DFT results

Calculations on Im$\bar{3}$m lithium (110)/Pm$\bar{3}$m YPt$_{3}$ (111) with r2SCAN+rVV10 yield a work of separation per unit area of 2.40 J m⁻², a minimum interfacial distance of 2.39 angstrom and a work function difference (Li minus YPt$_{3}$) of -1.16 eV.
With r2SCAN+rVV10, we obtain for Pnnm nickel diantimonide (110)/Pm$\bar{3}$m SmRh (100), lattice match 3 a work of separation per unit area of 3.07 J m⁻², a minimum interfacial distance of 2.57 angstrom and a work function difference (NiSb$_{2}$ minus SmRh) of 0.323 eV.
With r2SCAN+rVV10, we obtain for P6$_{3}$/mmc molybdenum disulfide (0001)/P6$_{3}$/mmc boron nitride (0001) a work of separation per unit area of 0.341 J m⁻², a minimum interfacial distance of 3.38 angstrom and an interface dipole potential step ΔV of 0.241 eV.
Calculations on I4/mmm diplatinum silicide (112)/F$\bar{4}$3m boron phosphide (110) with r2SCAN+rVV10 with HSE06 band edges (remark: this method failed a lab check: a barrier's change between two metals on one substrate) yield an n-type Schottky barrier of 1.07 eV and a p-type Schottky barrier of 0.876 eV.
With r2SCAN+rVV10 with HSE06 band edges, we obtain for monolayer PtTe2 on RuO2(110) (remark: this method failed a lab check: a barrier's change between two contacts, against spectra) an n-type Schottky barrier of 0.833 eV and a p-type Schottky barrier of -0.182 eV.
Calculations on the P$\bar{3}$m1 lanthanum oxysulfide (01$\bar{1}$1)/Fm$\bar{3}$m sodium chloride (100) interface, lattice match 2 with r2SCAN+rVV10 with HSE06 band edges yield a valence band discontinuity ΔE$_{v}$ (positive if higher in La$_{2}$O$_{2}$S) of 2.11 eV and a conduction band discontinuity ΔE$_{c}$ (positive if higher in La$_{2}$O$_{2}$S) of -0.490 eV.
With r2SCAN+rVV10, we obtain for P$\bar{6}$m2 niobium nitride (10$\bar{1}$0)/R$\bar{3}$m barium orthovanadate (0001), lattice match 2 (remark: this method failed a lab check: work of separation) a work of separation per unit area of 0.382 J m⁻².
With r2SCAN+rVV10, we obtain for I$\bar{4}$2d copper indium sulfide (110)/P2$_{1}$/c lanthanum tantalate (001), lattice match 2 a work of separation per unit area of 0.971 J m⁻², a minimum interfacial distance of 2.04 angstrom and an interface dipole potential step ΔV of 1.78 eV.